## Si dangling bond (backed by three Si) with added H near the interface of HfO2/SiO2 on Si(001), 0.6 Å below the upper SiO₂/Si(001) interface (interface 1), in the Si
DFT (r2SCAN) results
remark: one site in one model; this method missed its lab check
relaxed Si-H bond length, charge 0: 1.492 Å
silicon–hydrogen harmonic stretching wavenumber, charge state 0: 2163 1/cm
anharmonic silicon-hydrogen stretching wavenumber, charge 0: 2093 1/cm
harmonic Si–deuterium stretch wavenumber, q = 0: 1556 1/cm
anharmonic stretch wavenumber of the Si-D bond, charge 0: 1520 1/cm